CaHf3N4 in Cmmm, (021) surface; RPBE (remark: on (021), O next to Ca, H to Ca and N); DFT-RPBE H₂O dissociation barrier relative to the adsorbed molecule 0.15 eV; transition-state energy E_TS for dissociative adsorption of H₂O with the RPBE functional -0.245 eV
TiW3 in Immm, (001) surface; RPBE (remark: on the TiW side of (001), O next to Ti and W, H to Ti); DFT-RPBE H₂O dissociation barrier relative to the adsorbed molecule 0.23 eV; transition-state energy E_TS for dissociative adsorption of H₂O with the RPBE functional -0.07 eV